Calculated properties

Crystal	Case	Theory	Remark	Passivation reaction energy (negative if exothermic) exchanging atoms with N2 molecules and O2 molecules (Fermi level at mid-gap of orthorhombic Hf0.5Zr0.5O2) [eV]
an O vacancy with 2 N in place of 2 O beside it near the interface of orthorhombic Hf0.5Zr0.5O2(100) on amorphous SiO2	0.3 Å into the orthorhombic Hf0.5Zr0.5O2 from interface 1	r2SCAN	one site in one model; the defect moves or rebonds away from this site; includes a wider rearrangement of the stack; not checked against measurements	5.51